Computed values

[ωB97X-D3(BJ)] gaseous CF2ClCF2Cl⁻, doublet, much stretched, anion of: 1,2-dichlorotetrafluoroethane: zero-point energy = 0.619 eV, lowest harmonic wavenumber = 56 cm-1, highest harmonic wavenumber = 1343 cm-1
[optB88-vdW//rev-vdW-DF2] reaction TaBr5(g) + 7 SiH2Cl2(g) → TaSi2(s) + 5/2 SiHCl3(g) + 5/2 SiH2Br2(g) + 13/2 HCl(g) (remark: this method missed its lab check, putting depositions too far uphill): electronic reaction energy = 4.26 eV, reaction free energy with each gas at 1 bar (200 °C) = 2.20 eV, reaction free energy with each gas at 1 bar (300 °C) = 1.81 eV, reaction free energy with each gas at 1 bar (400 °C) = 1.40 eV
[r²SCAN+rVV10] In on Ga's site in free-standing monolayer GaS (remark: a lower bound, as the guest's own compounds aren't counted; not checked against measurements): formation energy when neutral (Ga-rich, with In from solid In) = 0.31 eV, formation energy when neutral (S-rich, with In from solid In) = -1.15 eV
[PBE0-D3(BJ)//ωB97X-D3(BJ)] the gas-phase dissociative electron attachment e⁻ + SiMe2(CF3) → SiMe2 + CF3⁻ (remark: not checked against measurements): thermochemical threshold energy at 0 K = 1.25 eV